Q: What does DFT-r2SCAN give for melt-quenched amorphous Si$_{0.46}$C$_{0.15}$N$_{0.39}$ (mass density 2.568 g cm⁻³) (remark: a learned potential made the glass)?
A: The static dielectric constant is 9.07.

Task: estimate the r²SCAN with HSE06's shift result for melt-quenched amorphous In$_{0.65}$Zn$_{0.27}$Ga$_{0.08}$O$_{1.365}$ (remark: a learned potential made the glass).
Answer: refractive index at 633 nm 2.138

Q: What does DFT-r2SCAN give for a-Mo$_{65}$Si$_{35}$ (remark: a learned potential made the glass)?
A: The density is 8.084 g/cm³, the mean coordination is 12.3, the mean bond length is 2.782 Å and the formation energy is -0.0882 eV/atom.

Q: What does r²SCAN with HSE06's shift give for melt-quenched amorphous Hf$_{0.54}$Si$_{0.24}$Sr$_{0.11}$Zr$_{0.11}$O$_{1.89}$ (remark: a learned potential made the glass)?
A: The computed Tauc gap is 5.56 eV and the refractive index at 633 nm is 1.917.

Q: What does r²SCAN+rVV10 give for Ta16.7W8.1Ti3.1O72.1 glass (remark: a learned potential made the glass)?
A: The density is 6.452 g/cm³, the Young's modulus is 69.9 GPa, the mean coordination of the cations is 5.41, the mean bond length is 1.919 Å and the formation energy is -2.78 eV/atom.

Q: What does r²SCAN+rVV10 give for melt-quenched amorphous Al$_{0.27}$Hf$_{0.26}$Ta$_{0.24}$Nb$_{0.23}$O$_{2.1}$ (remark: a learned potential made the glass)?
A: The density is 6.202 g/cm³, the Young's modulus is 110 GPa, the mean coordination of the cations is 5.53, the mean bond length is 1.974 Å and the formation energy is -3.19 eV/atom.

Q: What does r²SCAN+rVV10 give for amorphous Si82Y12Al6 oxide (remark: a learned potential made the glass)?
A: The density is 2.614 g/cm³, the Young's modulus is 69.9 GPa, the mean coordination of the cations is 4.23, the mean bond length is 1.745 Å and the formation energy is -3.07 eV/atom.

Q: What does DFT-r2SCAN give for melt-quenched amorphous Nb$_{0.25}$Ge$_{0.13}$Bi$_{0.05}$Te$_{0.57}$O$_{2.1}$ (remark: a learned potential made the glass)?
A: The static dielectric constant is 22.4.